Simulation summary

At the r2SCAN+rVV10 level, Ta2Se9 [P-1] shows a nearest neighbours (Se–Se) of 2.33 Å and a nearest neighbours (Ta–Se) of 2.62 Å.
According to r2SCAN+rVV10, SrB2Se4 [R-3] has a nearest neighbours (B–Se) of 1.93 Å and a nearest neighbours (Sr–Se) of 3.13 Å.
At the r2SCAN meta-GGA level, TiNbNi [Ima2] shows a nearest neighbours (Ni–Ni) of 2.43 Å, a nearest neighbours (Ti–Ni) of 2.58 Å and a nearest neighbours (Nb–Ni) of 2.60 Å.
According to r2SCAN+rVV10, Re2O5(SO4)2 [Pba2] has a nearest neighbours (S–O) of 1.41 Å and a nearest neighbours (Re–O) of 1.68 Å.
According to r2SCAN+rVV10, Sb3SeCl7 [Cm] has a nearest neighbours (Sb–Cl) of 2.40 Å and a nearest neighbours (Sb–Se) of 2.64 Å.
At the r2SCAN meta-GGA level, Cu3Pt4O12 [Im-3] shows a nearest neighbours (Cu–O) of 1.86 Å and a nearest neighbours (Pt–O) of 2.01 Å.
At the r2SCAN+rVV10 level, Tl5Te2At [I4/mcm] shows a nearest neighbours (Tl–Te) of 3.22 Å and a nearest neighbours (Tl–At) of 3.40 Å.
At the r2SCAN meta-GGA level, CaScMg6 [P4/mmm] shows a nearest neighbours (Mg–Mg) of 3.20 Å, a nearest neighbours (Sc–Mg) of 3.20 Å and a nearest neighbours (Ca–Mg) of 3.27 Å.
According to r2SCAN meta-GGA, CaC2 [I4/mmm] has a nearest neighbours (C–C) of 1.25 Å and a nearest neighbours (Ca–C) of 2.57 Å.
At the r2SCAN meta-GGA level, TaRhPd2 [P4/mmm] shows a nearest neighbours (Pd–Pd) of 2.71 Å and a nearest neighbours (Ta–Rh) of 2.71 Å.
At the r2SCAN+rVV10 level, Fr2KGdAt6 [Fm-3m] shows a nearest neighbours (Gd–At) of 3.10 Å, a nearest neighbours (K–At) of 3.34 Å and a nearest neighbours (Fr–At) of 4.56 Å.
At the r2SCAN meta-GGA level, YIrSi2 [Cmcm] shows a nearest neighbours (Ir–Si) of 2.33 Å and a nearest neighbours (Y–Si) of 3.14 Å.